Computed values

Within r²SCAN+D4, BiSbCl₆ (P2₁, monoclinic) is found to have an E_form of -1.14 eV/atom. Within DFT-r2SCAN, NaCuFe₂S₄ (Pc, monoclinic) is found to have a mean atomic volume of 20.2 Å3/atom. RhO(OH) (Pmn21) was studied in r²SCAN+D4, where its phonon frequency with the largest IR intensity equals 1769 cm^-1, its maximum IR mode intensity equals 3541 km/mol per formula unit, its ΣI_IR/V (all modes) equals 204.02 km/mol per Å³ and its highest Γ-point phonon frequency without LO–TO splitting equals 1769 cm^-1. Within DFT-HSE06, Na₄AgBr₅ (I4/mmm, tetragonal) is found to have a computed electronic band gap of 3.23 eV. Within DFT-HSE06, Ra3Ba5Pb4 (Pm) is found to have a computed electronic band gap of 0.24 eV. Cs₂Na(BF₄)F₂ (Pc, monoclinic) was studied in DFT-r2SCAN, where its B0 equals 25 GPa. YRu₂B₂C(110) surface (I4/mmm, tetragonal) was studied in DFT-r2SCAN, where its surface energy σ equals 1.68 J/m². Within DFT-r2SCAN, Cs₃W₂Br₉ (R3m, rhombohedral) is found to have a mean atomic volume of 34.2 Å3/atom. Within DFT-r2SCAN, Li₃BaCd₆ (P6/mmm, hexagonal) is found to have a density of 5.91 g/cm3, a formation energy with respect to competing phases of 59 meV per atom, an atomization energy per atom of 1.55 eV/atom and a density of states at the Fermi energy of 0.39 per eV per atom. NaLiSn₂S₅ (Ama2, orthorhombic) was studied in DFT-r2SCAN, where its E_form equals -0.80 eV/atom. Within DFT-PBE, RbTl2LuF6 (P21/c) is found to have a net magnetic moment μ of 0.00 μB per atom. Within r²SCAN+rVV10, Fr₂Rb₂OBr₂ (P6̄2m, hexagonal) is found to have a mean atomic volume of 38.2 Å3/atom. Within r²SCAN+rVV10, TlBaBiSnTe₅ (Cmc2₁, orthorhombic) is found to have a formation energy with respect to competing phases of 27 meV per atom. Within DFT-r2SCAN, EuSbO₄ (P2/c, monoclinic) is found to have an E_form of -2.28 eV/atom. Within r²SCAN+rVV10, Na₂TeI₆ (P3̄1c, trigonal) is found to have a density of 4.49 g/cm3, a formation energy with respect to competing phases of -4 meV per atom and an atomization energy per atom of 2.23 eV/atom. SrCoSe₂O₆ (P2₁/c, monoclinic) was studied in a learned potential, which relaxed it where DFT didn't, where its relaxed volume (MLIP only) equals 13.54 Å3/atom, its ΔEf (MLIP-only relaxation) equals -1.611 eV/atom and its E_hull (ML potential only, no DFT relaxation) equals 52 meV per atom.